Al$_{3}$NP$_{2}$ [P$\bar{4}$m2] by TASK (remark: doubtful) → directional harmonic mean hole mass ⟨1/m$_{h}$*⟩⁻¹ 0.565 m0
Br$_{2}$I$_{3}$InK$_{4}$ [C2/m] by DFT-PBEsol (remark: doubtful) → directional harmonic mean hole mass ⟨1/m$_{h}$*⟩⁻¹ 0.534 m0
Br$_{2}$ClNbO [C2] by DFT (LDA) → directional harmonic mean hole mass ⟨1/m$_{h}$*⟩⁻¹ 2.011 m0
BaSrHfPtO6 [Cm] by WC (remark: doubtful) → directional harmonic mean hole mass ⟨1/m$_{h}$*⟩⁻¹ 1.997 m0
CdHgS$_{2}$Te$_{4}$Zn$_{4}$ [C222] by vdW-DF3-opt2 → directional harmonic mean hole mass ⟨1/m$_{h}$*⟩⁻¹ 0.106 m0
In5GaP5Sb [Pmm2] by DFT-HSE06 (remark: doubtful) → directional harmonic mean hole mass ⟨1/m$_{h}$*⟩⁻¹ 0.178 m0
CuInS$_{4}$Sn [I$\bar{4}$] by DFT-PBEsol (remark: doubtful: two programs disagree under PBEsol) → directional harmonic mean hole mass ⟨1/m$_{h}$*⟩⁻¹ 0.315 m0
ordered KMgAs$_{0.5}$P$_{0.5}$ [P4mm], superlattice, 1/1 stacking by LAK (remark: doubtful) → directional harmonic mean hole mass ⟨1/m$_{h}$*⟩⁻¹ 0.771 m0
silver thioarsenate [I$\bar{4}$2m] by BEEF-vdW (remark: doubtful) → directional harmonic mean hole mass ⟨1/m$_{h}$*⟩⁻¹ 1.021 m0
CdIO$_{2}$Sb [P2$_{1}$/m] by DFT (LDA) → directional harmonic mean hole mass ⟨1/m$_{h}$*⟩⁻¹ 0.819 m0
Sb2OSSe [C2/m] by DFT-PBEsol → directional harmonic mean hole mass ⟨1/m$_{h}$*⟩⁻¹ 0.435 m0
AlAsO$_{8}$SbY [I$\bar{4}$m2] by DFT-PBEsol → directional harmonic mean hole mass ⟨1/m$_{h}$*⟩⁻¹ 1.651 m0
HfIn$_{2}$N$_{2}$ [R$\bar{3}$m] by rVV10 (remark: doubtful: the gap is so narrow that the bands may be inverted) → directional harmonic mean hole mass ⟨1/m$_{h}$*⟩⁻¹ 0.186 m0
Be$_{3}$CdSe$_{2}$Te$_{2}$ [Fmm2] by r2SCAN+D3(BJ)-ATM → directional harmonic mean hole mass ⟨1/m$_{h}$*⟩⁻¹ 0.307 m0, maximum phonon frequency at Γ (simulation cell) 514.0 cm^-1, Be$_{2}$SeTe–Cd$_{2}$SeTe mixing energy (P$\bar{4}$m2 endmembers as reference) 44.33 meV atom⁻¹
potassium rubidium thallium chloride (KRb2TlCl6) [R-3, #148] by WC (remark: doubtful) → directional harmonic mean hole mass ⟨1/m$_{h}$*⟩⁻¹ 2.804 m0
AgCuSe$_{4}$Y$_{2}$ [Cm] by AK13 → directional harmonic mean hole mass ⟨1/m$_{h}$*⟩⁻¹ 1.094 m0
ordered Si$_{0.5}$Ge$_{1.5}$C$_{3}$ [Cm] by vdW-DF3-opt2 → directional harmonic mean hole mass ⟨1/m$_{h}$*⟩⁻¹ 0.292 m0
Sn3GeSe4 [Cm] by DFT (LDA) → directional harmonic mean hole mass ⟨1/m$_{h}$*⟩⁻¹ 0.231 m0, GeSe–SnSe mixing energy (I4/m endmembers as reference) 4.756 meV atom⁻¹, Hill shear modulus 7.41 GPa, VRH-averaged elastic modulus E 19.80 GPa, maximum phonon frequency at Γ (simulation cell) 229.1 cm^-1, Poisson's ratio (Voigt–Reuss–Hill average) 0.336
As$_{3}$Rh$_{4}$SbSe$_{4}$ [R3] by r2SCAN+SOC → directional harmonic mean hole mass ⟨1/m$_{h}$*⟩⁻¹ 0.363 m0, RhSbSe–RhAsSe mixing energy (P213 endmembers as reference) 20.60 meV atom⁻¹
Sc2AlGaN4 [R3m] by r2SCAN+D3(BJ) → directional harmonic mean hole mass ⟨1/m$_{h}$*⟩⁻¹ 0.686 m0
CdCu$_{2}$S$_{2}$SiTe$_{2}$ [Fmm2] by DFT-r2SCAN → directional harmonic mean hole mass ⟨1/m$_{h}$*⟩⁻¹ 0.503 m0, maximum phonon frequency at Γ (simulation cell) 436.6 cm^-1, Cu$_{2}$CdSiS$_{4}$–Cu$_{2}$CdSiTe$_{4}$ mixing energy (I$\bar{4}$2m endmembers as reference) 56.06 meV atom⁻¹
AlCaHSn [P3m1] by DFT-r2SCAN (remark: doubtful: two programs disagree under PBEsol) → directional harmonic mean hole mass ⟨1/m$_{h}$*⟩⁻¹ 0.165 m0
BeMn$_{3}$Te$_{4}$ [Cm] by DFT-HSE06 → directional harmonic mean hole mass ⟨1/m$_{h}$*⟩⁻¹ 0.661 m0, maximum site-projected spin moment 4.583 μ_B
ordered GaP$_{0.8}$As$_{0.2}$ [Imm2] by PBEsol+D3(BJ) → directional harmonic mean hole mass ⟨1/m$_{h}$*⟩⁻¹ 0.202 m0